| compound | symmetry | theory | E_f [eV atom⁻¹] |
|---|---|---|---|
| MnLa2N2 | I4/mmm | r²SCAN | -1.26 |